With PBEsol+SOC, we obtain for Rh<sub>3</sub>CuAl<sub>4</sub> (space group Pmmm) a calculated electronic band gap of 0.0 eV. Calculations on Ag12NiIn3 (space group P4/mmm) (+2.4% uniaxial strain along [001]) with MACE-MPA-0 (machine-learned potential) yield a V/N of 18 Å³ per atom. Calculations on Cs<sub>2</sub>U<sub>2</sub>O<sub>7</sub> (space group C2/m) (+2.25% biaxial strain in the (001) plane) with PBEsol yield a lowest zone-center optical phonon frequency (negative if imaginary) of 38.14 1/cm, a mean clamped-ion dielectric constant of 4.051 and a n<sub>avg</sub> (long-wavelength limit, mean over directions) of 2.013. With HSE06, we obtain for ZnGeIn<sub>2</sub>O<sub>5</sub> (space group P3m1) a calculated direct band gap of 2.065 eV. With OFR2, we obtain for Y4CoTe3 (space group Cmmm) a density of states within about 0.2 eV of the Fermi energy of 0.522 states/eV per atom. With HSE06+D3(BJ), we obtain for C<sub>26</sub>H<sub>12</sub>Cl<sub>4</sub>GaTe<sub>14</sub> (space group P2<sub>1</sub>/m) (remark: doubtful: the average over energy may be far from the value at the Fermi level itself, and can even change the other way) a density of states within about 0.4 eV of the Fermi energy of 0.047 states/eV per atom. With HSE06, we obtain for Sb<sub>4</sub>Te<sub>3</sub> (space group R-3m) a V/N of 32 Å³ per atom. With PET-OMat-S (machine-learned potential), we obtain for Ta<sub>2</sub>P<sub>3</sub> (space group C2/m) a V/N of 18 Å³ per atom.